DFT results

crystal & system & functional & remark & lower limit of log10 of the uptake rate on F-covered TiN over that on SiO2 (550 °C) & upper limit of log10 of the uptake rate on F-covered TiN over that on SiO2 (550 °C) \\
\hline
TiN(111), with a full layer of F in the places of the next N versus amorphous SiO2 with 4.1 OH per nm² & initial uptake of MoOCl4 with no inhibitor, at 10 Pa precursor & transition-state theory on optB88-vdW//r2SCAN+rVV10 (no better than guessing on published processes) & r2SCAN+rVV10 missed its lab check on sticking probabilities; first steps on ideal surfaces, not a film's selectivity; one patch of a glass that a learned potential made; the limits are for a further step that takes 1 s or no time; the slab has a lower form; this approach missed its lab check on selectivity & -2.1 & 0.0 \\